* Sc12FeAl3 [P4/mmm], Zr_Sc (site 2 of 5), 1/24 substitution: PBEsol energy of substitution -0.08 eV